| compound | symmetry | system | theory | remark | result |
|---|---|---|---|---|---|
| Mg2SnBr6 | - | 2D sheet, -3% biaxial strain in its plane | GGA-PBE | - | E_strain 10.08 meV/atom; avg. in-plane σ2D (tension > 0) -1.171 N/m |
| YScTa2O8 | P2, No. 3 | +2% uniaxial strain along [010], other dimensions held | rVV10 | doubtful: it includes the strain energy of another functional's geometry | E_strain -6.060 meV/atom |
| WMo3Se2Te6 | P3m1 | +4.5% biaxial strain in the (0001) plane | rev-vdW-DF2 | - | E_strain 45.12 meV/atom; mean in-plane stress (negative in compression) 6.188 GPa |
| WZ indium phosphide | - | +6.75% shear strain between [11-20] and [1-100] | GGA-PBE | - | E_strain 11.62 meV/atom; shearing stress 2.077 GPa |
| BaSrTi2O6 | Cm | +3% biaxial strain in the (001) plane | GGA-PBEsol | - | E_strain 11.22 meV/atom; mean in-plane stress (negative in compression) 4.765 GPa |
| ordered W0.75Mo0.25O3 | P4mm, No. 99 | +1.5% biaxial strain in the (001) plane | PET-MAD-S 1.6 (machine-learned potential) | - | E_strain 7.293 meV/atom; mean in-plane stress (negative in compression) 5.587 GPa |
| GaAlNAs | Pmm2, No. 25 | +0.75% uniaxial strain along [100] | r²SCAN | - | E_strain 0.385 meV/atom; uniaxial tensile stress (negative in compression) 1.187 GPa |
| ordered W0.5Mo0.5S2 | - | 2D sheet, +1% biaxial strain in its plane | GFN1-xTB (tight binding) | - | E_strain 2.289 meV/atom; avg. in-plane σ2D (tension > 0) 1.182 N/m |
| GeSiO4 | Cmmm | +3% uniaxial strain along [010] | GGA-PBEsol | - | E_strain 10.25 meV/atom; uniaxial tensile stress (negative in compression) 12.62 GPa |
| CoAl (cobalt aluminide) | P213, No. 198 | +3% biaxial strain in the (111) plane | PET-MAD-S 1.6 (machine-learned potential) | - | E_strain 20.28 meV/atom; mean in-plane stress (negative in compression) 8.845 GPa |
| Fe2CoNi | Pmmm | +2% biaxial strain in the (100) plane | EAM (force field) | - | E_strain 7.618 meV/atom; mean in-plane stress (negative in compression) 5.229 GPa |
| AgIn | P-6m2, No. 187 | +2% biaxial strain in the (11-20) plane | GGA-PBE | doubtful | E_strain 0.289 meV/atom |
| GeSi7 | P-43m | -1% uniaxial strain along [111] | MACE-MPA-0 (machine-learned potential) | - | E_strain 1.039 meV/atom; uniaxial tensile stress (negative in compression) -1.577 GPa |
| AgCuSe (copper silver selenide) | Cmcm, No. 63 | +5.4% shear strain between [001] and [100] | MACE-MPA-0+D3(BJ) (machine-learned potential) | - | E_strain 3.234 meV/atom; shearing stress 1.020 GPa |
| ordered AlIn0.5Ga0.5O3 | P-3m1, No. 164 | +0.75% uniaxial strain along [0001] | CHGNet 0.3.0 (machine-learned potential) | - | E_strain 0.526 meV/atom; uniaxial tensile stress (negative in compression) 1.949 GPa |
| ordered Zr0.5Ti0.5S2 | P-3m1, No. 164 | -1.2% biaxial strain in the (0001) plane | MACE-MPA-0+D3(BJ) (machine-learned potential) | - | E_strain 3.302 meV/atom; mean in-plane stress (negative in compression) -2.187 GPa |
| β-MoSi2 | P6222 | +2.4% uniaxial strain along [1-100] | PET-OMAD-S (machine-learned potential) | - | E_strain 7.403 meV/atom; uniaxial tensile stress (negative in compression) 7.245 GPa |
| AlBN2 | P3m1, No. 156 | +1.2% uniaxial strain along [0001] | GGA-PBEsol | - | E_strain 2.164 meV/atom; uniaxial tensile stress (negative in compression) 7.131 GPa |
| ordered K0.5Rb0.5AlGeO4 | P3, No. 143 | +1% biaxial strain in the (0001) plane | r²SCAN | - | E_strain 0.833 meV/atom; mean in-plane stress (negative in compression) 1.094 GPa |
| ordered In0.2Ga0.8As0.5Sb0.5 | Cm, No. 8 | +1% biaxial strain in the (001) plane | PET-OMat-S (machine-learned potential) | - | E_strain 1.640 meV/atom; mean in-plane stress (negative in compression) 0.929 GPa |
| In2Ga5AlN8 | P3m1 | +1.6% biaxial strain in the (0001) plane | PET-OMAD-S (machine-learned potential) | - | E_strain 6.464 meV/atom; mean in-plane stress (negative in compression) 5.162 GPa |
| Nb4AlC3 MAX phase | - | -1.5% biaxial strain in the (11-20) plane | PET-OMAD-S (machine-learned potential) | - | E_strain 6.908 meV/atom; mean in-plane stress (negative in compression) -5.949 GPa |
| Ba3ZrTi2O9 | Pmm2 | +2% uniaxial strain along [001], other dimensions held | PET-OMAD-S (machine-learned potential) | - | E_strain 2.747 meV/atom; uniaxial tensile stress (negative in compression) 3.098 GPa |
| 2H-copper indium oxide | P63/mmc, No. 194 | -1% biaxial strain in the (0001) plane | PBE+D3 | - | E_strain 1.648 meV/atom; mean in-plane stress (negative in compression) -1.836 GPa |
| Zr2Al3C4 | P63/mmc | +2% uniaxial strain along [11-20], other dimensions held | MACE-MPA-0 (machine-learned potential) | - | E_strain 5.758 meV/atom; uniaxial tensile stress (negative in compression) 7.355 GPa |
| AuCuSn8 | C222, No. 21 | +1% uniaxial strain along [010], other dimensions held | SevenNet-0 (machine-learned potential) | - | E_strain 0.429 meV/atom; uniaxial tensile stress (negative in compression) 0.532 GPa |
| Si6C | R3m, No. 160 | -2.25% uniaxial strain along [11-20] | Tersoff (force field) | - | E_strain 4.823 meV/atom; uniaxial tensile stress (negative in compression) -4.063 GPa |
| Co2NiSi6 | I4/mmm, No. 139 | +0.8% biaxial strain in the (110) plane | PET-OMAD-S (machine-learned potential) | - | E_strain 1.270 meV/atom; mean in-plane stress (negative in compression) 2.041 GPa |
| La2NCl3 | Ibam, No. 72 | +1% biaxial strain in the (001) plane, other dimensions held | PET-MAD-S 1.6 (machine-learned potential) | - | E_strain 1.535 meV/atom; mean in-plane stress (negative in compression) 0.977 GPa |
| Li16Nb2N8O | R-3 | -1.5% biaxial strain in the (11-20) plane | PET-OMat-S (machine-learned potential) | - | E_strain 2.385 meV/atom; mean in-plane stress (negative in compression) -2.701 GPa |
| NbWO4 | Cmmm, No. 65 | -2.4% uniaxial strain along [100], other dimensions held | GGA-PBEsol | - | E_strain 14.45 meV/atom; uniaxial tensile stress (negative in compression) -17.75 GPa |
| Nb2WMo2 | R-3m, No. 166 | -3% biaxial strain in the (0001) plane | GGA-PBEsol | doubtful | E_strain 31.55 meV/atom |